DFT results

compound & system & functional & remark & result \\
\hline
aqueous-phase [Ru(C$_{3}$H$_{3}$O$_{4}$)(H$_{2}$O)$_{4}$]2+ & octahedral, doublet, ligand bound by 2 carboxyl O, protonated at carboxyl O; ligand, in any protonation state: malonate & B3LYP-D4/C-PCM with no outer waters & - & O–H bond length for the most positively charged H 0.974 Å; vibrational ZPE 447.8 kJ/mol; co-ordination number of the ruthenium centre 6 \\
half-Heusler MgPtSb & r²SCAN geometry & r²SCAN + Boltzmann transport with a constant mean free path & this method missed its lab check & ordinary low-field Hall coefficient R$_{H}$ at 295 K (negative for electrons) 2.44 ×10⁻¹⁰ m³/C \\
low-density non-crystalline InGaZnO$_{4}$ (mass density 4.75 g/cm³) & Ga atom (bonded to 4 O; 3.26 Å from the defect) at interstitial H (charge +1; as a hydroxyl; nearest metals Zn at 2.4 Å, In at 2.5 Å, Zn at 2.6 Å, Ga at 3.3 Å and Ga at 3.7 Å) & r2SCAN & not checked against measurements; a learned potential made the glass; without the cell's charged background, about 0.2 eV higher per unit of positive charge; with the core hole its sign may differ & ΔE$_{B}$(Ga 1s, initial state) with respect to the pristine-film Ga average -0.21 eV; initial-state Ga 1s core-level binding energy shift relative to the same atom in the defect-free structure 0.05 eV \\
amorphous SiO$_{2}$ with 4.1 OH/nm² & WCl5 adsorbed on a full inhibitor layer of acetic acid (bound by AcOH + OH* → C2H3O2* + H2O; 3.4 per nm²), less one molecule per cell,, slab cell with a surface area of 1.45 nm² & r²SCAN+rVV10 & not checked against measurements; one patch of a glass that a learned potential made; the slab has a lower form & energy change on adsorption of the intact molecule (negative if bound) -1.29 eV \\
porous organosilicate glass (SiCOH) with a CH3:Si ratio of 2:3 (Si$_{27}$C$_{18}$O$_{45}$H$_{54}$ model) & reaction Si-O + HBr → Si-Br + H-O of one molecule with one Si-O bond, for one 1.64 Å Si–O bond selected for low transition-state energy, attacked Si coordinated by 3 O and 1 C, leaving O by 2 Si, Si–O–Si angle 128° & r²SCAN+rVV10 & not checked against measurements; the glass is a bond-switching model & pre-reactive complex energy relative to the separated reactants (free molecule and empty glass) -0.34 eV \\
monoclinic HfO$_{2}$ & Cr at the Hf position, charge +2, spin 1, about C1 symmetry, nucleus: O with 1 Cr at 1.65 Å and 2 Hf at 2.30 to 2.81 Å, 1.65 Å from the atom with the most spin & HSE06 & a lower, rearranged state exists & ¹⁷O hyperfine coupling (A$_{xx}$ + A$_{yy}$ + A$_{zz}$)/3 0.19 MHz; axial component of the ¹⁷O hyperfine tensor, (A∥ − A$_{iso}$)/2 6.72 MHz; ¹⁷O NQCC -1.48 MHz; asymmetry parameter η 0.52; net spin within the atom's Voronoi cell -0.107 electrons; N$_{s}$↑ − N$_{s}$↓ in the atom's PAW sphere -0.001 electrons \\
amorphous In-Ga oxide (In:Ga = 1:1) & Ga atom (bonded to 4 O; 3.81 Å from the defect) at an O vacancy (charge +2; the missing O was bonded to 1 In and 2 Ga; nearest metals Ga at 1.9 Å, In at 2.5 Å, Ga at 2.7 Å, In at 3.4 Å and Ga at 3.5 Å) & LAK on r²SCAN geometries & such values missed their lab check; a learned potential made the glass; includes a lasting rearrangement of the glass & C_Q (e²qQ/h) of ⁷¹Ga 22.7 MHz \\
Mg-doped polar orthorhombic HfO$_{2}$ (Pca2₁) with Mg on 3.12% of cation sites and charge-compensating vacancies on 1.56% of O sites & (111) thin film, in-plane biaxial strain +1%, one Hf$_{31}$MgO$_{63}$ quasirandom supercell, homogeneous ferroelectric switching with the path passing through the tetragonal polymorph & PBEsol & the same calculation in r2SCAN+rVV10 missed its lab check; the tetragonal structure is distorted; real films switch at far lower fields & forward intrinsic coercive field (maximum-slope estimate from the switching path) 16.1 MV/cm; intrinsic coercive field from max. dE/dP along the path, backward switching 13.5 MV/cm \\